Computed values

Task: estimate the r2SCAN result for a neutral vacancy on the Au sublattice (VAu) (site 3 of 3) in tetragonal Au₅Ag [P4/mmm, tetragonal] (24-atom cell).
Answer: mean outward shift of the defect site's first shell of neighbours -0.036 Å and largest shift of a host atom 0.064 Å